With TASK, we obtain for near-interfacial V_O in an amorphous ZrO2/Al2O3 bilayer, both layers amorphous (site in the amorphous ZrO2 film, 5.7 Å off interface 1, CN = 3 (Zr)) (remark: one site in one model; the glass itself may hold the carrier; the same calculation in HSE06 missed its lab check) a transition level above valence band of amorphous ZrO2 (+1/0) of 4.07 eV.